Na₅In₂Ga₃O₁₀ (#82) was studied in r²SCAN+rVV10, where its total magnetic moment per atom equals 0.0 μB/atom.